Computed values

[r2SCAN+D3(BJ)] trigonal Sb4 Te7 Y1 in P-3m1: average DOS within approximately ±0.4 eV of the Fermi level = 0.389 states/eV per atom
[vdW-DF3-opt2] trigonal Au1 Ir2 La3 Mg3 in P31m, neutral Mg_i, supercell of 27 atoms: average DOS within approximately ±0.4 eV of the Fermi level = 0.624 states/eV per atom
[SCAN+rVV10] tetragonal Ga1 Sc1 Y1 in P4/nmm: average DOS within approximately ±0.4 eV of the Fermi level = 1.111 states/eV per atom
[DFT-PBEsol] Ti13Mo13SiC25 in R3: average DOS within approximately ±0.4 eV of the Fermi level = 0.123 states/eV per atom